Simulation summary

An inhibitor layer of benzaldehyde (bound by benzaldehyde → C7H5O* + ½ H2) on clean (0001) facet of Ru (A = 1.57 nm², θ = 0.6 molecules nm⁻²) was studied in r2SCAN+rVV10, where its mean interatomic distance of the O-Ru bonds to the surface equals 2.10 Å, its mean interatomic distance of the C-Ru bonds to the surface equals 2.27 Å, its mean fragment charge (Bader) for the largest adsorbed piece of a molecule equals -0.90 e and its change in the cell's dipole moment from the uninhibited surface (positive if its positive end points outward) equals 0.42 e Å.